compound	functional	zero-phonon energy E_ZPL [eV]	Huang-Rhys factor S	Stark dipole moment along z [D]
neutral VV center in 3C-SiC with C at the side site under (+0.8, +0.8, 0)% strain	r2SCAN	1.291	1.29	-2.86